Computed values

r²SCAN + spin-orbit coupling predicts that BaGePt (P213) (remark: The undoped crystal's own electrons and holes change the coefficient by 10 μV/K or more up to 10²¹ per cm³ at 300 K, up to 10²¹ at 600 K and up to 10²¹ at 900 K, and the second set's often at heavier doping and lower temperature too. Those values hang on the overlap, and on giving electrons and holes the same relaxation time. HSE06 gives these bands no gap) has an intrinsic electrical conductivity divided by the relaxation time at room temperature of 110 ×10¹⁸ per Ω m s, an intrinsic electrical conductivity divided by the relaxation time at 600 K of 110 ×10¹⁸ per Ω m s and an intrinsic electrical conductivity divided by the relaxation time at 900 K of 110 ×10¹⁸ per Ω m s.
r²SCAN + spin-orbit coupling predicts that AgIn2PSe2 (I-4m2) (remark: The undoped crystal's own electrons and holes change the coefficient by 10 μV/K or more up to 10¹⁹ per cm³ at 600 K and up to 10¹⁹ at 900 K, and the second set's often at heavier doping and lower temperature too. Those values, of which some even have their sign reversed, hang on the gap, and on giving electrons and holes the same relaxation time. r2SCAN usually makes a gap too narrow. HSE06 gives these bands a gap of 0.81 eV) has an undoped electrical conductivity over relaxation time along the a axis at room temperature of 0.0022 ×10¹⁸ per Ω m s, an undoped electrical conductivity over relaxation time along the a axis at 600 K of 0.17 ×10¹⁸ per Ω m s, an undoped electrical conductivity over relaxation time along the a axis at 900 K of 0.88 ×10¹⁸ per Ω m s, an undoped electrical conductivity over relaxation time along the c axis at room temperature of 0.0016 ×10¹⁸ per Ω m s, an undoped electrical conductivity over relaxation time along the c axis at 600 K of 0.13 ×10¹⁸ per Ω m s and an undoped electrical conductivity over relaxation time along the c axis at 900 K of 0.66 ×10¹⁸ per Ω m s.